Computed values

Crystal & System & Theory & Remark & Initial-state Ga 1s binding-energy shift (relative to its element's mean in the defect-free film) [eV] & Initial-state Ga 1s binding-energy shift (relative to the same atom without the defect) [eV] \\
\hline
amorphous 1:4:1 indium-gallium-zinc oxide & Ga atom (bonded to 4 O; 2.76 Å from the defect) at interstitial H (charge -1; as H on metal; nearest metals Ga at 1.8 Å, In at 1.9 Å, Ga at 2.8 Å, Ga at 3.0 Å and Zn at 3.2 Å) & r2SCAN meta-GGA & not checked against measurements; a learned potential made the glass; usually not the lowest form at this charge; without the cell's charged background, about 0.2 eV higher per unit of positive charge; with the core hole its sign may differ & 0.28 & -0.33 \\
amorphous oxide of In and Ga in the atomic ratio 1:5 & Ga atom (bonded to 3 O and 1 H; to 4 O without the defect; 1.68 Å from the defect) at an O vacancy holding two H (charge 0; as two H on metals; the missing O was bonded to 3 Ga; nearest metals Ga at 1.9 Å, Ga at 2.0 Å, Ga at 2.1 Å, Ga at 3.7 Å and Ga at 3.9 Å) & r2SCAN meta-GGA & not checked against measurements; a learned potential made the glass; with the core hole its sign may differ & 0.73 & 0.35 \\
amorphous-phase Ga2O3 & Ga atom (bonded to 5 O; 3.65 Å from the defect) at an O vacancy holding two H (charge 0; as two H on metals; the missing O was bonded to 3 Ga; nearest metals Ga at 1.8 Å, Ga at 1.9 Å, Ga at 2.0 Å, Ga at 2.8 Å and Ga at 3.2 Å) & r2SCAN meta-GGA & not checked against measurements; a learned potential made the glass; with the core hole its sign may differ & -0.08 & 0.01 \\
amorphous In-Ga-Zn oxide (In:Ga:Zn = 2:3:1) & Ga atom (bonded to 5 O; 3.25 Å from the defect) at an O vacancy with one H 2.1 Å away (charge -1; as H on metal; the missing O was bonded to 1 In and 2 Ga; the metals nearest to the vacant site are Ga at 1.6 Å, Ga at 1.6 Å, In at 2.3 Å, Ga at 3.5 Å and Ga at 3.8 Å) & r2SCAN meta-GGA & not checked against measurements; a learned potential made the glass; metals trap two of the electrons, and in HSE06 such forms are almost never as stable as charge +1; without the cell's charged background, about 0.2 eV higher per unit of positive charge; with the core hole its sign may differ & 0.58 & 0.08 \\